Simulation summary

Crystal & Symmetry & Case & Theory & Remark & Result \\
\hline
cubic Laves phase Cr2Nb & - & - & DFT (PBE) & doubtful: the average over energy may be far from the value at the Fermi level itself, and can even change the other way & density of states within about 0.4 eV of the Fermi level 1.060 states/eV per atom \\
AgAs2 & Pnnm, no. 58 & (001) surface plane, 4.5 Å film & DFT (PBEsol) & - & work function 4.21 eV \\
Co2Nb & R-3m, no. 166 & Co-site Ni (NiCo) (site 2 of 2), under +0.5% of biaxial strain in the (111) plane, 25% Ni & DFT (PBEsol) & - & density of states within about 0.4 eV of the Fermi level 1.493 states/eV per atom \\
Sr2Ca2Bi2O & Imm2 & (100) surface, 4.8 Å film & HSE06 hybrid DFT & - & electron affinity 1.83 eV \\
ordered CsPbI2.5Br0.5 & I4/mmm, no. 139 & - & PET-OMAD-S+D3(BJ) (machine-learned potential) & - & elastic Debye temperature 114.6 K \\
Al2CuNi & P4/mmm, no. 123 & - & DFT (PBE) & - & density of states within about 0.4 eV of the Fermi level 0.244 states/eV per atom \\
GeSeSn2Te2 & P3m1, no. 156 & (11-20) surface plane, 8.7 Å film & DFT (PBE) & - & ionization potential 4.72 eV \\
Al2Cu & P-3m1, no. 164 & Al-site Zn (ZnAl), 5.56% Zn & DFT (PBEsol) & - & density of states within about 0.4 eV of the Fermi level 0.275 states/eV per atom \\
Co2PdPt & Pmmm, no. 47 & (110) surface plane, 6.5 Å film & r²SCAN+rVV10 & - & net moment 1.25 μB per atom \\
Al2GaGeMn2 & P4mm, no. 99 & neutral Ga-site vacancy (VGa), 24-atom cell & DFT (PBE) & - & mean outward shift of the defect site's first shell of neighbours -0.039 Å; largest shift of a host atom 0.117 Å \\
delta-H2Ti & - & (111) surface plane, 7.7 Å film & r2SCAN meta-GGA & doubtful: it includes the strain energy of another functional's geometry & surface energy 1.37 J/m² \\
Al5Ta3 & P4/mmm, no. 123 & neutral Ta-site vacancy (VTa) (site 1 of 3), 32-atom cell, Ta-rich & r2SCAN meta-GGA & - & defect formation energy 2.25 eV \\
CaF2 & - & thin (111)-oriented layer, about 9 Å thick, with Cl for the outermost F & r2SCAN meta-GGA & - & mean distance to the nearest neighbour 2.436 Å; height between the outermost atoms 9.432 Å; distance from a replaced site to the nearest atom of the rest of the film 2.698 Å \\
Ge & - & (111) surface plane, 13.3 Å film, hydrogen-capped & r2SCAN meta-GGA & doubtful: it includes the strain energy of another functional's geometry & surface energy relative to the bulk and H2 molecules 0.282 J/m² \\
Cr2P3W & P-6m2, no. 187 & Cr-site Nb (NbCr), 1 in 8 & DFT (PBEsol) & - & lattice constant a 3.131 Å; lattice constant c 9.214 Å; mean distance from the doped site to its 6 nearest neighbours 2.420 Å; change in volume per atom 2.528 % \\
Sb2SrZn2 & P-3m1, no. 164 & Zn-site Au (AuZn), 1 in 12 & DFT (PBE) & - & lattice constant a 4.560 Å; lattice constant c 7.803 Å; mean distance from the doped site to its 4 nearest neighbours 2.883 Å; change in volume per atom 0.477 % \\